am-Ga₂O₃, Ga atom (bonded to 5 O; to 4 O without the defect; 3.70 Å from the defect) at an O vacancy holding one H (charge -1; as H on metal; the missing O was bonded to 3 Ga; nearest metals Ga at 1.3 Å, Ga at 1.8 Å, Ga at 2.5 Å, Ga at 3.0 Å and Ga at 3.1 Å)
functional: HSE06 on r2SCAN geometries
remark: such values missed their lab check; a learned potential made the glass; metals trap two of the electrons, and in HSE06 such forms are almost never as stable as charge +1; the sign means little, as η is near 1
quadrupole coupling C_Q of ⁷¹Ga: -11.8 MHz

am-InGaZnO₄, Ga atom (bonded to 4 O; to 5 O without the defect; 2.09 Å from the defect) at an O vacancy holding one H (charge +1; as H on metal; the missing O was bonded to 1 In, 1 Ga and 2 Zn; nearest metals Zn at 2.1 Å, Ga at 2.1 Å, In at 2.1 Å, Zn at 2.3 Å and Zn at 3.3 Å)
functional: DFT (r2SCAN)
remark: such values missed their lab check; a learned potential made the glass
quadrupole coupling C_Q of ⁷¹Ga: -22.5 MHz
field-gradient asymmetry η: 0.63